Computed values

PBEsol + non-self-consistent spin-orbit coupling on rescaled r²SCAN geometries predicts that a self-supporting film (orientation (110), thickness 0.23 nm) of Ta (space group Im-3m) (1 atomic layer, 300 K, current along [1-1-1]) (remark: not checked against measurements) has a ballistic conductance per unit width for a Fermi level shift of -0.2 eV of 6.46 G₀/nm, a ballistic conductance per unit width for a Fermi level shift of -0.1 eV of 4.90 G₀/nm, a ballistic conductance per unit width for a Fermi level shift of +0.1 eV of 7.21 G₀/nm and a ballistic conductance per unit width for a Fermi level shift of +0.2 eV of 7.26 G₀/nm. HSE06 ΔSCF on r²SCAN+rVV10 geometries gives a B atom (in BCl2; bonded to 2 Cl, and to O of the surface) of reacted BCl3 (split into BCl2HO (with OH from the slab, with no bond to the surface) and Cl (on Si)) on OH/H-terminated Si(100)-(2×1) (one of each per dimer, all OH on the same side of the dimer row) (coverage 0.85 per nm²) (remark: not checked against measurements; other products may be lower) a B 1s XPS peak shift in binding energy, referenced to B with 3 bonded Cl neighbours in BCl₃ vapour of -2.51 eV. transition-state theory on ωB97M(2)//PBE0-D3(BJ) predicts that the gas-phase reaction SiH(NMe2)3 → SiH2(NMe2)2 + MeN=CH2 (remark: not checked against measurements) has a log10 k∞ (s⁻¹) at 200 °C of -21.8, a log10 k∞ (s⁻¹) at 300 °C of -15.7 and a log10 k∞ (s⁻¹) at 400 °C of -11.4. PBEsol predicts that the band of the antisymmetric C-H stretch of CH3 bonded to Si (6 modes per cell) at the reacting site after the step O-H* + SiMe3(NMe2) → O-SiMe3* + HNMe2 on hydroxylated m-HfO₂(-111) with 2.3 terminal and 2.3 bridging OH groups per nm² (1.3 nm² cell) (remark: such values missed their lab check in r2SCAN+rVV10; the product may have lower forms) has a harmonic vibrational frequency (intensity-weighted average) of 3031 cm-1.